DFT results

When a surface W atom (bonded to 10 W, and to As of the adsorbate; 0.1 Å above the adsorbate-free surface's top heavy atom) beside intact adsorbed AsH3 on clean W(110) (coverage 0.88 per nm²) is calculated with r2SCAN+rVV10 (remark: at best metastable, as a reacted form is lower), the shortest bond length W-W is 2.75 Å, the longest bond length W-W is 3.17 Å and the bond length W-As (to the adsorbate) is 2.59 Å.